Computed values

crystal	space group	theory	size of the Hf NMR quadrupolar coupling CQ [MHz]	highest Hf NQR frequency [MHz]
MgHfGa₆	P4/mmm	r2SCAN	128	27.5